First-principles data

PBE0-D3(BJ)//ωB97X-D3(BJ) gives cleavage of the OH–I bond in gas-phase HOI (remark: not checked against measurements) a bond dissociation energy (BDE) at 0 K of 1.94 eV.

r²SCAN+rVV10 predicts that a polar Pca2_1 Hf<sub>0.5</sub>Zr<sub>0.5</sub>O<sub>2</sub>(001) slab between the (110) faces of two tungsten electrodes shorted together (8 cation planes thick, ordered alloy, bcc W strained to fit the film, abrupt single-domain model, polarization counted from cubic fluorite, with 1/2 N added for each outermost cation at its top interface, at the bottom electrode) (remark: this method missed its lab check; includes any change in the interface's bonding) has a change in electron Schottky barrier height on polarization reversal (P away from minus toward the electrode) of -0.30 eV, a thick-film-scaled ΔΦ<sub>B</sub> for electrons (P away from electrode − P toward electrode) of -0.29 eV and an effective screening length of the electrodes of -0.023 Å.

r²SCAN-D4//ωB97X-D3(BJ) gives the gas-phase dissociative ionization e⁻ + GeMe3Et → GeMe3⁺ + C2H5 + 2 e⁻ (remark: not checked against measurements) a thermodynamic threshold (T = 0 K) of 9.34 eV.

HSE06 on r²SCAN geometries predicts that a Zn atom (bonded to 5 O; 2.48 Å from the defect) at interstitial H (charge +1; as a hydroxyl; nearest metals Zn at 2.3 Å, Zn at 2.5 Å, In at 2.7 Å, Zn at 2.7 Å and In at 2.9 Å) in amorphous In-Zn oxide (In:Zn = 1:1) (remark: such values missed their lab check; a learned potential made the glass; includes a lasting rearrangement of the glass) has a ⁶⁷Zn C_Q of 17.7 MHz.

r²SCAN+rVV10 predicts that the reaction Et2S → C2H5S* + C2H5* (Et2S = diethyl sulfide) on bare ruthenium(0001) (simulation cell cross-section 1.01 nm²) has a q<sub>Bader</sub> of the reacting Ru atom at the transition state of 0.09 e, a q<sub>Bader</sub> of the reacting S atom at the transition state of -0.25 e and a q<sub>Bader</sub> of the reacting C atom at the transition state of -0.16 e.

LAK on r²SCAN geometries gives an In atom (bonded to 6 O; 2.67 Å from the defect) at interstitial H (charge -1; as a hydroxyl; nearest metals In at 2.6 Å, In at 2.7 Å, In at 3.0 Å, In at 3.1 Å and In at 3.2 Å) in amorphous In<sub>2</sub>O<sub>3</sub> (remark: such values missed their lab check, which had only other elements; a learned potential made the glass; it may ionize in a larger cell; metals trap two of the electrons, and in HSE06 such forms are almost never as stable as charge +1; includes a lasting rearrangement of the glass) a C_Q(¹¹⁵In) of -151 MHz.

HSE06 (relaxed in HSE06) gives the O-site N dopant in amorphous InGaZnO (In/Ga/Zn = 2/1/3) (O site originally coordinated by two Zn at 1.98 and 2.02 Å and two In at 2.07 and 2.23 Å) (remark: a learned potential made the glass; not checked against measurements, and a related check on crystals missed; one site in one model) an effective correlation energy U of 0.04 eV.

r2SCAN meta-GGA gives the F-N pair (F off-centre on a vacant Al site and interstitial N) in Al (Fm-3m) (108-site supercell, 2.69 Å apart, sharing 1 host neighbour, F beside 3 Al, N beside 4 Al) (remark: not checked against measurements; may include binding to the vacancy beside F; the interaction reaches far, so further shells and periodic images may matter) an E<sub>b</sub> (positive if bound) of 0.383 eV.

r2SCAN meta-GGA predicts that an In atom (bonded to 5 O; to 6 O without the defect; 2.80 Å from the defect) at interstitial H (charge -1; as a hydroxyl; nearest metals In at 2.5 Å, In at 2.7 Å, Ga at 2.8 Å, In at 2.8 Å and In at 2.9 Å) in amorphous indium gallium zinc oxide with an atomic ratio of In:Ga:Zn = 2:2:1 (remark: such values missed their lab check, which had only other elements; a learned potential made the glass; metals trap two of the electrons, and in HSE06 such forms are almost never as stable as charge +1) has a C_Q(¹¹⁵In) of 311 MHz and an electric field gradient asymmetry parameter of 0.81.

HSE06-D3(BJ)//r²SCAN+rVV10 predicts that the reaction AsCl3(g) → AsCl2* + Cl* (dissociative adsorption) at two bonded surface atoms (bare Ge and bare Ge) on otherwise H-covered Ge(110) (1.36 nm² cell) (remark: not checked against measurements) has an adsorption energy prior to reaction, negative for binding of -0.70 eV and an E<sub>rxn</sub> (product vs. separated reactants) of -2.37 eV.

HISS gives a Si dangling bond (backed by one Ge, one O and one Si) near the interface of HfO<sub>2</sub>/SiO<sub>2</sub> on Si<sub>0.75</sub>Ge<sub>0.25</sub>(001) strained to Si (0.6 Å into the Si0.75Ge0.25 from interface 1, the upper (001) face of Si0.75Ge0.25 against SiO2, total charge -1, reaction: Si-H + H in a bond of the channel → bare Si + H2) (remark: one path at one site in one model; the bonds that change differ from those named; an end point may not be fully relaxed; the same calculation in HSE06 missed its lab check) a ΔE<sub>rxn</sub> of -1.02 eV.

r2SCAN meta-GGA predicts that a Ge-for-Si substitution (Ge<sub>Si</sub>) in 4H-silicon carbide (4H structure, charge state 0, at the silicon site coordinated by 4 carbon atoms at 1.89 to 1.90 Å) (remark: such values missed their lab check; the frozen core may make Si's shifts 10 to 20% too large) has an initial-state E<sub>B</sub>(defective) − E<sub>B</sub>(pristine) for Si 2p, averaged over 11 atoms 3.1 Å from the defect center of -0.03 eV.

RPBE//rev-vdW-DF2 gives Al(N(CH<sub>3</sub>)<sub>2</sub>)Br<sub>2</sub>* → Al(N(CH<sub>3</sub>)<sub>2</sub>)Br* + Br* on the Al-terminated Al<sub>3</sub>Ta(110) surface (remark: this method puts whole depositions too far uphill) a ΔE<sub>r</sub> (each adsorbed species calculated separately) of 0.24 eV.

rev-vdW-DF2//r²SCAN+rVV10 predicts that the reaction Sn* + 4 F* + 2 Ga(NMe2)3(g) → Sn vacancy + SnF2(NMe2)2(g) + 2 GaF(NMe2)2(g) at a top Sn atom (originally bonded to 6 F) on (001) facet of SnF<sub>4</sub> (1.65 nm^2 surface supercell) (remark: r2SCAN+rVV10 missed its lab check on which materials etch) has an energy change of the overall reaction per etched atom of 2.60 eV.

r2SCAN meta-GGA gives a Mg-for-Si substitution (Mg<sub>Si</sub>) in molybdenum disilicide (I4/mmm, No. 139) a relaxation volume in a 225-site supercell of 5.2 Å3, a separation between the defect atom and its nearest Si neighbour of 2.59 Å and a QTAIM charge of the Mg defect atom of 1.58 e.

harmonic transition-state theory on RPBE//rev-vdW-DF2 gives the elementary step HBr(ads) + O(ads) → OH(ads) + Br(ads) on W(110) (remark: no saddle, as the path falls straight to the products) a 200 °C forward rate constant per site at unit coverages, log10(k/s⁻¹) of 12.0, a 300 °C forward rate constant per site at unit coverages, log10(k/s⁻¹) of 11.9, a 400 °C forward rate constant per site at unit coverages, log10(k/s⁻¹) of 11.9 and a log10 of the backward rate constant in site⁻¹ s⁻¹ at 300 °C and unit coverages of 4.7.